Computed values

Formula; Space group; System; Method; Remark; Result
amorphous Ga-Zn oxide (Ga:Zn = 5:1); -; "Zn atom (bonded to 4 O; 3.02 Å from the defect) at interstitial H (charge -1; as a hydroxyl; nearest metals Ga at 2.4 Å, Ga at 2.5 Å, Ga at 2.5 Å, Ga at 2.7 Å and Ga at 2.9 Å)"; r²SCAN; "such values missed their lab check; a learned potential made the glass; metals trap two of the electrons; includes a lasting rearrangement of the glass"; "quadrupole coupling C_Q of ⁶⁷Zn -13.8 MHz; field-gradient asymmetry η 0.71"
SiFI3(ads) → SiFI2(ads) + I(ads) on CoSi2(110) with mixed Co/Si termination; -; -; rev-vdW-DF2; -; "Si-I distance in the transition state (breaking bond) 2.76 Å; magnitude of the transition state's imaginary frequency (rigid slab) 87 cm-1; net Bader charge on the adsorbate in the transition state -0.20 e; zero-point correction to the forward barrier -0.03 eV"
gaseous VCl3(NEt2); -; name: trichloro(diethylamido)vanadium; ωB97M-V without VV10//ωB97X-D3(BJ); -; dipole moment 4.79 D
m-HfO2; -; Y_Hf–Cu_i complex, charge -1, spin 1/2, about C1 symmetry, nucleus: Hf with 7 O at 2.02 to 2.32 Å and 1 Cu at 2.57 Å, 2.57 Å from the atom with the most spin; r²SCAN on HSE06 geometries; "hardly checked against measurements for such a metal; this charge is never the stable one; the orbital term is left out, and may be large; the isotropic part lacks core polarization"; "isotropic ¹⁷⁷Hf hyperfine coupling a 27.8 MHz; axial ¹⁷⁷Hf hyperfine coupling b (A∥ = a + 2b) 6.96 MHz"
CH3O adsorbed on the MeCp-precovered Ir(111) surface (1.9 MeCp/nm²); -; in-plane cell area 1.61 nm²; rev-vdW-DF2; this method missed its lab check on clean surfaces; formation energy (against CH4(g), H2O(g) and H2(g)) 1.13 eV
GaInO4Zn; R3m, No. 160; Gd_Ga, ordered model, q = 0, defect density 1e20 cm⁻³, orientational average; PBEsol (partly with r²SCAN force constants) + T-matrix and Boltzmann transport; "the same calculation in r2SCAN missed its lab check; the real, disordered material conducts heat much less well"; "lattice thermal conductivity at 300 K (with only the defect's mass change) 20.7 W/(m K); lattice thermal conductivity at 300 K (with only the defect's force-constant change) 20.6 W/(m K)"
hydroxylated anatase TiO2(001) surface (4.7 terminal OH/nm²); -; "Ti atom (in C6H16N2Ti; bonded to 2 N, and to 2 O of the surface) of the adsorbed product of the step O-H* + O-Ti(NEtMe)3* → (O)2Ti(NEtMe)2* + HNEtMe (earlier: Ti(NEtMe)4 binds at O-H and loses NEtMe as HNEtMe), adsorption density 0.78 nm⁻²"; r²SCAN ΔSCF on r²SCAN+rVV10 geometries; "not checked against measurements; the real surface's full reconstruction is left out; the product may have lower forms; less sure for a transition metal in a compound"; "core-level Ti 2p3/2 binding-energy shift (relative to Ti bonded to 4 N in gaseous Ti(NEtMe)4) 1.35 eV; initial-state part of the Ti 2p3/2 shift (relative to Ti bonded to 4 N in gaseous Ti(NEtMe)4) 2.09 eV; final-state (screening) part of the Ti 2p3/2 shift (relative to Ti bonded to 4 N in gaseous Ti(NEtMe)4) -0.74 eV"
amorphous Ga-Zn oxide (Ga:Zn = 1:2); -; "Zn atom (with a share of the trapped electrons; neighbours O at 1.97, 2.06 and 2.23 Å; nearest metal Ga at 2.57 Å; 3.48 Å from the defect) at an O vacancy holding one H (charge -1; as H on metal; the missing O was bonded to 1 Ga and 3 Zn; nearest metals Zn at 1.8 Å, Zn at 1.9 Å, Ga at 2.3 Å, Zn at 2.4 Å and Zn at 3.3 Å)"; r²SCAN ΔSCF; "not checked against measurements; a learned potential made the glass; metals trap two of the electrons, and in HSE06 such forms are almost never as stable as charge +1; includes a lasting rearrangement of the glass; without the cell's charged background, about 0.2 eV higher per unit of positive charge"; core-level Zn 2p binding-energy shift (relative to its element's mean in the defect-free film) 0.20 eV
the reaction WBr5(g) + 5 Zn(C2H5)2(g) → W(s) + 5 Zn(C2H5)Br(g) + 5 C2H4(g) + 5/2 H2(g); -; -; optB88-vdW//rev-vdW-DF2; this method missed its lab check, putting depositions too far uphill; "electronic reaction energy -0.36 eV; reaction free energy with each gas at 1 bar (200 °C) -5.32 eV; reaction free energy with each gas at 1 bar (300 °C) -6.20 eV; reaction free energy with each gas at 1 bar (400 °C) -7.07 eV"
amorphous Ga2O3; -; O atom (neighbours Ga at 1.76 Å (which has 4 O), Ga at 1.78 Å (4 O)), defect-free, melt-quenched sample 5; r²SCAN; "not checked against measurements; a learned potential made the glass"; initial-state O 1s binding-energy shift (relative to its element's mean in the defect-free film) -1.08 eV
C2H5 adsorbed on Ru(0001) precovered with 1.9 (EtCp) per nm²; -; 1.59 nm² cell; r²SCAN+rVV10//rev-vdW-DF2; the same calculation in rev-vdW-DF2 missed its lab check on clean surfaces; formation energy (against CH4(g) and H2(g)) 1.12 eV
elementary step SiCl4* → SiCl3* + Cl* on the F-precovered (5.1 per nm²) Si-terminated PtSi(011) surface, axes b < a < c; -; in-plane cell area 1.58 nm²; harmonic transition-state theory on rev-vdW-DF2; "this method missed its lab check on clean surfaces' barriers; the surface itself rearranges; the layer rearranges into a higher form than its reference, and a lower one may exist; may be too fast, as any rise to the separated fragments isn't counted"; "log10 of the forward rate constant in s⁻¹ (200 °C) -8.3; log10 of the forward rate constant in s⁻¹ (300 °C) -4.7; log10 of the forward rate constant in s⁻¹ (400 °C) -2.2; log10 of the reaction probability per collision from the gas (300 °C, if the layer doesn't block it) -17.8"
elementary step TaBr5(ads) + H(ads) → TaBr4(ads) + HBr(ads) on Si-terminated TaSi2(10-12) at a precoverage of 13.8 H nm⁻²; -; in-plane cell area 1.53 nm²; RPBE//rev-vdW-DF2; "it may split as it lands; the surface itself rearranges; the barrier may be too high, as the path starts above the reactants' lowest state; the layer rearranges into a higher form than its reference, and a lower one may exist"; activation barrier from the separately adsorbed reactants 1.59 eV
α-quartz O2Si; -; Zr_Si–H_i complex, minimum-energy configuration at every charge state; HSE; not checked against measurements; "lowest principal value of the elastic dipole (positive if it expands the crystal) (charge +1, Fermi level at the valence band top) -1.1 eV; middle principal value of the elastic dipole (positive if it expands the crystal) (charge +1, Fermi level at the valence band top) 4.1 eV; highest principal value of the elastic dipole (positive if it expands the crystal) (charge +1, Fermi level at the valence band top) 8.6 eV"
CaF2(111); -; reaction CaH* + F* + H2(g) → CaH2* + HF(g) at a top Ca atom (originally bonded to 7 F), 1.52 nm² cell; rev-vdW-DF2//r²SCAN+rVV10; not checked against measurements; reaction energy of the ligand's uptake 2.47 eV
hydroxylated monoclinic ZrO2(-111), with 2.3 terminal OH, 2.3 bridging OH and 2.3 H2O per nm²; -; reaction O-H* + MoO2Cl2 → O-MoO2Cl* + HCl (first ligand exchange), in-plane supercell area of 1.33 nm²; HSE06-D3(BJ)//r²SCAN+rVV10; -; "theoretical gap of the thin slab with its surface states (before the step) 5.58 eV; highest occupied level of the slab (before the step, relative to vacuum) -7.37 eV; lowest unoccupied level of the slab (before the step, relative to vacuum) -1.79 eV"